Calculated properties

C14H18Br2At2N2 in #2, at 4.5 GPa / GGA-PBEsol / volume: 9.7 Å3/atom
Sr2TeCl2 in P-3m1 / HLE16 (remark: doubtful) / hole effective mass (harmonic mean over directions): 1.277 m_e
B27 titanium monosilicide / LDA / calculated energy band gap: 0.00 eV [lab value: band gap 0 eV (metallic, no gap)]
LaSrO2Br in I4mm / r²SCAN / formation energy per atom: -3.24 eV/atom
HfTa3V4 in Cmmm / r²SCAN / density of states within about 0.2 eV of the Fermi energy: 1.730 states/eV per atom
Ir2CoZn in #12, spins parallel / BLYP / density of states within about 0.4 eV of the Fermi energy: 1.225 states/eV per atom / spin polarization near the Fermi level: -30.25 % / largest atomic spin magnetic moment: 1.646 μ_B
CoPd4Zn in #123 / HSE06 / calculated energy band gap: 0.00 eV
BiScOS2 in #129 / r²SCAN / effective mass of electrons: 0.48 m_e